First-principles data

compound & space group & system & functional & volume [A^3/atom] \\
\hline
ordered Al$_3$Si$_{0.5}$Ge$_{0.5}$ & P-6m2 & +1.5% uniaxial strain along [1-100] & PET-OMAD-S (machine-learned potential) & 16.2 \\